According to r²SCAN, a Mn atom occupying a Ru lattice site (site 6 of 7) in Ru7Ir3 (P3m1) (doped with 14.3% manganese) has a N(E) within ~0.4 eV of EF of 0.839 states/eV per atom.
According to GGA-PBEsol, Ca4Sb2Se(11-20) surface (P-6m2) (7.4 Å slab) has an ionization energy of 3.67 eV.
At the r²SCAN level, the (010) surface of Ge2Sb2Te5 (Cm) (12.0 Å film) shows a surface energy σ of 0.11 J/m².
At the HSE level, HfSnSe4 (P-3m1) shows a calculated widest band gap in the vicinity of the Fermi level of 1.125 eV and a calculated highest occupied to lowest unoccupied eigenvalue gap of 1.125 eV.
At the MACE-MPA-0 (machine-learned potential) level, a neutral H interstitial in GaAl4As5 (Cm) (30-atom cell, from the pure elements) shows an E_f of 1.12 eV.
According to LDA, a sheet of TiVP2S6 (C2) (N = 2 layers) (remark: doubtful) has a work function φ of 4.41 eV.
At the GGA-PBE level, BiNbO4 (P2/c) shows a transverse sound velocity vt of the polycrystalline aggregate of 2.491 km s⁻¹ and a Debye characteristic temperature from elastic data of 347.4 K.
According to LDA (VWN), rock salt ScN(0 0 1) surface (Fm-3m) (13.6 Å slab) (remark: doubtful: it includes the strain energy of another functional's geometry) has a surface energy σ of 1.55 J/m².
According to HSE06@PBE, a sheet of tungstenite (WS2) (P6_3/mmc) (N = 3 layers) has a calculated energy gap of 1.74 eV. Experimentally, WS2 (P63/mmc) has an optical gap of 2.14 eV (monolayer, 298 K, direct).
According to GGA-PBEsol, the (0001) surface of Ag3Cd (P63/mmc) (4.8 Å film) has a surface energy σ of 0.86 J/m².
According to r²SCAN, TaNbP2(0 1 0) surface (Imm2) (6.7 Å slab) has a mean NN distance of 2.445 Å, a slab thickness between the outermost nuclei of 5.260 Å and a smallest interatomic separation of 2.375 Å.
According to HSE, a neutral Ta vacancy in Na3TaS4 (P-43m) (32-atom cell) has a total spin magnetic moment of the cell of 5 μ_B and a largest local spin magnetic moment μ_spin of 0.750 μ_B.
At the GGA-PBEsol level, a neutral O self-interstitial in BaSrTi2O6 (Pm) (30-atom host supercell, chemical potentials taken from the elemental phases) shows an E_f of 1.50 eV.
According to revPBE, Tl3AsSe3 (R3m) has a calculated energy gap of 0.43 eV. Experiment gives it a band gap of 1.3 eV.
According to GGA-PBE, monoclinic Li2SO4(0 0 1) surface (8.0 Å slab) has a surface energy σ of 0.23 J/m².
According to MACE-MPA-0 (machine-learned potential), AlInP6O18 (P1) has a volume per atom of 13.1 Å^3/atom.
According to MACE-MPA-0 (machine-learned potential), an As atom occupying a Si lattice site (site 4 of 4) in ZrTiSi4 (Amm2) (1/20 substitution) has a substitution energy E_sub of 0.06 eV.
According to GGA-PBE, a Hf atom occupying a La lattice site (6-fold site) in La4Ti3O12 (R-3) (1/8 substitution) (remark: doubtful) has a total spin magnetic moment of the cell of 1 μ_B.
At the HSE06@PBE level, a sheet of SnGeBr2I2 (P2/m) (1-layer slab) shows a calculated minimum direct band gap of 2.821 eV.
At the HSE level, a sheet of PtS2 (P-3m1) (1-layer slab) shows a CBM depth below vacuum of 4.37 eV.
According to SCAN, an O atom occupying a N lattice site (site 1 of 2) in beta-Si3N4 (1/16 substitution) (remark: doubtful: it includes the strain energy of another functional's geometry) has a substitution energy E_sub of 1.60 eV.
According to PW91, a La atom occupying a Ca lattice site in C14 CaMg2 (1/12 substitution) has a N(E) within ~0.4 eV of EF of 0.689 states/eV per atom.
At the GGA-PBEsol level, InSn(0 1 0) surface (C2/m) (8.5 Å slab) shows a work function φ of 4.04 eV.
At the MACE-MPA-0+D3(BJ) (machine-learned potential) level, an As atom occupying a Se lattice site (next to 3 In) in InGaSeTe (P3m1) (1/8 substitution) shows a substitution energy E_sub of 1.30 eV.
According to GGA-PBE, a B atom occupying a Ge lattice site in Si4Ge3C (P-43m) (1/12 substitution) (remark: doubtful) has a N(E) within ~0.4 eV of EF of 0.159 states/eV per atom.
According to LDA, P substituting for O (next to 2 Nb) in TaNbO5 (P2/m) (1 in 20) has a calculated highest occupied to lowest unoccupied eigenvalue gap of 0.000 eV.
At the GGA-PBEsol level, a (110) film of BeAlB (around 9 angstroms thick, outermost aluminum swapped out for thallium) shows a work function φ of 4.54 eV.
At the GGA-PBE level, L12 Fe3Pd (Pm-3m) shows a N(E) within ~0.4 eV of EF of 1.099 states/eV per atom, a near-EF spin polarization of -63.50 % and a largest local spin magnetic moment μ_spin of 2.718 μ_B.
According to GGA-PBE, an Au atom occupying a Ni lattice site in C16 Zr2Ni (1/8 substitution) has a N(E) within ~0.4 eV of EF of 1.196 states/eV per atom.
According to revPBE+D3, Si substituting for P in CsH2PO4 (P21/m) (1 in 4) (remark: doubtful: it includes the strain energy of another functional's geometry) has a substitution energy E_sub of 0.94 eV.
At the PBE0 level, CrVO4-type InVO4 shows a calculated energy gap of 5.28 eV.
According to PW91, InGaBi2 (R-3m) (remark: doubtful: it includes the strain energy of another functional's geometry) has a formation energy of 0.09 eV/atom.